Calculated properties

Ru-for-Ir substitution at the Σ5 (310)[001] symmetric tilt grain boundary in IrAl of CsCl type, areal solute density 1/0.85 nm⁻²
functional: DFT (r2SCAN)
remark: not checked against measurements
Rice-Wang change in the work of separation per solute atom (negative if embrittling) (solute at its most stable site on either fracture surface): 0.48 eV
change in the work of separation per area (solute at its most stable site on either fracture surface): 0.09 J/m²
free-surface segregation energy from a substitutional site in bulk IrAl (negative if bound) (solute at its most stable site on either fracture surface): 0.78 eV

interstitial N₂ molecule in amorphous In-Ga-Zn oxide (In:Ga:Zn = 2:3:1), vs. gas-phase N₂, Fermi level set to the CB edge, site by a void, relaxed structure for q = 0: N₂ molecule, zero metal coordination on each N
functional: hybrid DFT (HSE06)
remark: a learned potential made the glass; not checked against measurements; without dispersion; one site in one model
formation energy (charge 0): 1.69 eV

amorphous SiO₂ with a surface OH density of 4.1 nm⁻², etch step (*O)2SiF2 + FNO(g) → (*O)SiF3 + *ONO (FNO breaking the Si-O back bond; once the site has reacted with 1 HF), cleavage of the 1.61 Å bond of the Si initially coordinated by F at 1.57 and 1.58 Å and O at 1.60 and 1.61 Å, cell area 1.45 nm²
functional: HSE06-D3(BJ)//r2SCAN+rVV10
remark: r2SCAN+rVV10 missed its lab check on barriers; a lower path may exist; one patch of a glass that a learned potential made; one site of one small amorphous model; the surface is metastable, as it has a lower form
activation barrier (from the adsorbed state): 0.58 eV
transition-state energy (relative to the separated reactants): 0.15 eV
reverse barrier: 0.51 eV

orthorhombic Pca2_1 Hf₀.₅Zr₀.₅O₂:Y (6.25% of cation sites) with compensating vacancies on 1.56% and additional uncompensated vacancies on 1.56% of the O sites, no applied stress, one quasirandom Hf₁₅Zr₁₅Y₂O₆₂ supercell, single-domain homogeneous reversal, Pbcm-mediated, O crossing from one side of the cation planes to the other
functional: r2SCAN+rVV10
mean travel of the anions relative to the cations: 0.718 Å
effective charge of an anion over its travel: -2.02 e

monoclinic hafnium dioxide (P2₁/c), Ru interstitial defect, net spin moment: 2 μB for charge +2, 1 μB for charge +1
functional: DD-r2SCAN
remark: the spin is unsure; such values missed their lab check
relaxation energy (charge +2, from the geometry of charge +1): 0.91 eV
Huang Rhys factor (charge +2, from the geometry of charge +1): 19
effective phonon energy (charge +2, along the +2/+1 configuration coordinate): 41 meV
relaxation energy (charge +1, from the geometry of charge +2): 0.90 eV
Huang Rhys factor (charge +1, from the geometry of charge +2): 19
effective phonon energy (charge +1, along the +2/+1 configuration coordinate): 40 meV

amorphous InGaZnO4 (cooled at 270 K/ps), Zn atom (neighbours O at 1.89, 2.01, 2.01 and 2.14 Å; nearest metal Zn at 2.72 Å; 2.88 Å from the defect) at interstitial H (charge +1; as a hydroxyl; nearest metals In at 2.6 Å, In at 2.7 Å, In at 2.8 Å, Ga at 2.8 Å and Zn at 2.9 Å)
functional: HSE06 on r2SCAN geometries
remark: such values missed their lab check; a learned potential made the glass; includes a lasting rearrangement of the glass
quadrupole coupling C_Q of ⁶⁷Zn: -25.2 MHz
field-gradient asymmetry η: 0.76

β-gallia (C2/m), C interstitial defect, spin state with total moment 1 μB for defect charge +3 and 0 μB for defect charge +2, metastable form of the defect at charge +3
functional: hybrid DFT (HSE06)
remark: one charge is never the lowest (negative U)
transition level above valence band (+3/+2): 0.91 eV
transition level below conduction band (+3/+2): 3.30 eV

transition state of the gas-phase reaction Hf(CH3O)3Cp + C6H5OH → Hf(OC6H5)(CH3O)3 + CpH, singlet path; second reactant: a molecular model of a phenolic hydroxyl; surface modeled: an oxidised carbon mask, or a resist
functional: ωB97X-D3(BJ)
magnitude of the imaginary frequency: 1059 cm-1
total Hirshfeld charge on the first reactant's atoms: 0.05 e

gas-phase reaction Al(CH3CH(CH2)CH3)2Cp → Al(CH3CH(CH2)CH3)(CH3)Cp + CH3CHCH2
functional: r2SCAN-D4//PBE0-D3(BJ)
remark: the same calculation in ωB97M-V missed its lab check on main-group barriers; a bond opens before this saddle, over an unknown barrier
activation enthalpy at 298 K (one step): 156.5 kJ/mol

Cl on S's site with added H near the interface of amorphous HfO2 on monolayer MoS2, interface 1, 1.3 Å deep in the monolayer MoS₂
functional: HISS
remark: one site in one model; includes a wider rearrangement of the stack; not checked against measurements
binding energy (positive if bound) relative to a free H atom (charge 0 before and after): 3.23 eV
binding energy (positive if bound) relative to a free H atom (charge -1 before and after): 2.93 eV

SiCl₂* -> SiCl* + Cl* on IrSi(011) with Si termination, in the b < a < c setting
functional: harmonic transition-state theory on r2SCAN+rVV10//rev-vdW-DF2
remark: the same calculation in rev-vdW-DF2 missed its lab check on barriers
log10 of the forward rate constant in s⁻¹ (200 °C): 8.7
log10 of the forward rate constant in s⁻¹ (300 °C): 9.4
log10 of the forward rate constant in s⁻¹ (400 °C): 10.0
log10 of the backward rate constant in s⁻¹ (300 °C, per site at unit coverages): 8.9
log10 of the reaction probability per collision from the gas (300 °C): 0.0

3C-SiC (F-43m), B on C's site next to B on Si's site, in its lowest form at each charge
functional: hybrid DFT (HSE06)
remark: not checked against measurements
change in formation energy at a hydrostatic volume change of -1.5% (charge 0): -4 meV
change in formation energy at a hydrostatic volume change of +1.5% (charge 0): -3 meV
change in formation energy at -2% biaxial strain in the (001) plane in the most favourable orientation (charge 0): -53 meV
change in formation energy at +2% biaxial strain in the (001) plane in the most favourable orientation (charge 0): -37 meV
change in formation energy at -1% strain under uniaxial stress along [110] in the most favourable orientation (charge 0): -14 meV
change in formation energy at +1% strain under uniaxial stress along [110] in the most favourable orientation (charge 0): -1 meV

monoclinic (P21/c) Hf0.5Zr0.5O2 with Ba on 3.12% of the cation sites and compensating vacancies on 1.56% of the O sites, clamped to the polar phase's (001) plane at 0% biaxial strain, in its own lowest orientation, one quasi-random Zr16Hf15BaO63 cell
functional: r2SCAN+rVV10
effective coordination number of Ba: 5.8
mean bond length of Ba: 2.552 Å
effective coordination number of Hf: 6.6
mean bond length of Hf: 2.124 Å
effective coordination number of Zr: 6.6
mean bond length of Zr: 2.138 Å

bare (110) face of tungsten, MoOCl4 adsorbed on a full inhibitor layer of (dimethylamino)trimethylsilane (bound by SiMe3(NMe2) → SiC5H14N* + ½ H2; 2.0 per nm²), surface cell area 1.48 nm²
functional: transition-state theory on optB88-vdW//r2SCAN+rVV10
remark: not checked against measurements; the inhibitors move aside, over an unknown barrier; with estimated vibrations
Arrhenius activation energy of molecular desorption (400 °C): 4.04 eV
log10 of the rate constant of molecular desorption in s⁻¹ (250 °C): -21.0
log10 of the rate constant of molecular desorption in s⁻¹ (400 °C): -12.3
log10 of the rate constant of molecular desorption in s⁻¹ (550 °C): -6.8

H_i near the SiO₂/4H-SiC interface, polar (0001) and (000-1) faces, 4.1 Å into the amorphous SiO2 from interface 2, the C face, (000-1), of 4H-SiC against SiO2, bonded to 1 O at charge +1, bonded to 1 Si at charge -1
functional: TASK
remark: one site in one model; a metastable level in HSE06; the same calculation in HSE06 missed its lab check
transition level above valence band of 4H-SiC (+1/0): 2.54 eV
transition level above valence band of 4H-SiC (0/-1): 1.87 eV

antipolar Pbca Hf₀.₅Zr₀.₅O₂ (001) slab in vacuum (2 cation layers), hkl relative to a 10.0 Å × 5.2 Å × 5.1 Å cell, alternating Hf and Zr cation planes, unpassivated
functional: LDA on r2SCAN+rVV10 geometries
remark: not checked against measurements; the film left that phase as it relaxed, and what it became depends on the search
excess energy per surface area (mean of both faces, relative to the crystal): 1.670 J/m²
energy relative to the bulk monoclinic (P21/c) phase: 1395.8 meV per cation
magnitude of the difference between its faces' vacuum levels: 0.57 eV

6-cation-layer rutile (P42/mnm) TiO₂(100) slab in vacuum, (2×2) surface cell of 54 Å², 1 NH₃ adsorbed per side
functional: PBEsol on r2SCAN+rVV10 geometries
remark: not checked against measurements; these methods wrongly put other TiO2 phases below rutile
energy relative to the bulk rutile (P42/mnm) phase and free NH3 at 0 K: 123.5 meV per cation

Mn ad-cluster of 5 atoms on Cu(111), most stable configuration found, no reaction with the surface
functional: DFT-PBEsol
remark: the same calculation in r2SCAN+rVV10 missed its lab check
binding energy per atom against isolated adatoms (positive if bound): 0.41 eV
energy to detach one atom as an isolated adatom: 0.72 eV
binding energy per atom against free atoms (positive if bound): 3.26 eV
energy to split into adsorbed clusters of 3 and 2 atoms: 1.17 eV

gas-phase dissociative ionization e⁻ + GeMe(SiH3) → Ge(SiH3) + CH3⁺ + 2 e⁻
functional: CCSD(T)//ωB97X-D3(BJ)
remark: not checked against measurements
thermochemical threshold energy at 0 K: 12.46 eV

Mo₃Si (trimolybdenum silicide) (Pm3̄n), Mo-rich by 0.2 at.%
functional: RPBE + dilute-defect thermodynamics
remark: the same calculation in r2SCAN missed its lab check on diffusion in compounds; a lower path may exist; the path's top is no true saddle, so the barrier is a little low
effective activation energy at 300 °C of diffusion by the Si interstitial, formation plus migration: 7.70 eV

isolated system of one neutral lithium atom and one neutral cadmium atom, lowest-energy electronic solution found, vs. two non-interacting atoms
functional: scalar-relativistic PBE0
remark: not checked against measurements
interaction energy (0.35 Å apart): 849.3 eV
interaction energy (0.4 Å apart): 598.0 eV
interaction energy (0.45 Å apart): 433.3 eV
interaction energy (0.5 Å apart): 322.8 eV
interaction energy (0.6 Å apart): 191.7 eV
interaction energy (0.7 Å apart): 120.2 eV

ZnO (zinc(II) oxide), Cl substituting for O
functional: hybrid DFT (HSE06)
distance from the Cl atom to its nearest neighbour, Zn (charge +1): 2.34 Å
displacement of the Cl atom from the lattice site (charge +1): 0.05 Å

α-silicon nitride, Cr interstitial defect
functional: DFT (r2SCAN)
remark: a lower state may be missing
local moment on the Cr atom (charge +2, in its PAW sphere): 3.38 μB
local moment on the Cr atom (charge +1, in its PAW sphere): 3.90 μB
local moment on the Cr atom (charge -1, in its PAW sphere): 3.73 μB
local moment on the Cr atom (charge -3, in its PAW sphere): 2.67 μB

Au (gold), W substitutional
functional: DFT-PBEsol
local moment on the solute: 0.0 μB
change in the total moment from the defect: 0.0 μB

In-substituted wurtzite ZnO (cation-site fraction 4.17%) with compensating cation vacancies (cation-site fraction 2.08%), fully relaxed, single Zn₄₅In₂O₄₈ SQS
functional: DFT (LDA)
remark: not checked against measurements; the gap is narrow, which makes responses unsure
electromechanical coupling kt²: 17.7 %

hexagonal wurtzite AlN with a cation-site Be fraction of 4.17% and an anion-site O fraction of 4.17%, unstressed single-domain crystal, disorder represented by a single Al₄₆Be₂N₄₆O₂ quasirandom cell
functional: hybrid DFT (HSE06)
remark: not checked against measurements
piezoelectric constant e33: 1.55 C/m²
piezoelectric constant e31: -0.54 C/m²
piezoelectric constant e15: -0.29 C/m²
piezoelectric constant e31,f of a clamped film: -0.98 C/m²

gas-phase dissociation GeH2(iBu) → GeH2 + iBu
functional: CCSD(T)//ωB97X-D3(BJ)
remark: not checked against measurements
bond dissociation energy at 0 K: 2.08 eV

reaction cyclo[CH2CHCHCHCHCH]* → C6H6* + H* on Ru/Si-terminated CsCl-type RuSi(110)
functional: r2SCAN+rVV10//rev-vdW-DF2
remark: the same calculation in rev-vdW-DF2 missed its lab check
activation barrier from the adsorbed reactant: 0.85 eV

wurtzite AlN with Ca on 8.33% of the cation sites and Si on 8.33% of the cation sites, (0001) film at -1% biaxial strain, one quasi-random Al40Ca4Si4N48 cell
functional: r2SCAN+rVV10
effective coordination number of Al: 3.9
mean bond length of Al: 1.883 Å
effective coordination number of Ca: 4.0
mean bond length of Ca: 2.210 Å
effective coordination number of Si: 3.9
mean bond length of Si: 1.780 Å

tetragonal barium titanium oxide (P4mm), Sn substituting for Ti
functional: DFT (r2SCAN)
remark: the perfect host is probably unstable at 0 K
distance from the Sn atom to its nearest neighbour, O (charge 0): 2.04 Å
displacement of the Sn atom from the lattice site (charge 0): 0.10 Å

indium zinc oxide (amorphous, 1 In per 5 Zn), O atom (bonded to 2 In and 2 Zn; 3.08 Å from the defect) at interstitial H (charge -1; as H on metal; nearest metals Zn at 1.7 Å, Zn at 1.7 Å, In at 2.7 Å, In at 3.0 Å and Zn at 3.0 Å)
functional: DFT (r2SCAN)
remark: such values missed their lab check; a learned potential made the glass; usually not the lowest form at this charge
quadrupole coupling C_Q of ¹⁷O: 3.55 MHz
field-gradient asymmetry η: 0.51

indium gallium oxide (amorphous, 1 In per 5 Ga), O atom (bonded to 1 In and 2 Ga at 1.81 to 2.16 Å), melt-quench model no. 1, without defects
functional: DFT (r2SCAN)
remark: such values missed their lab check; a learned potential made the glass
quadrupole coupling C_Q of ¹⁷O: 6.30 MHz
field-gradient asymmetry η: 0.62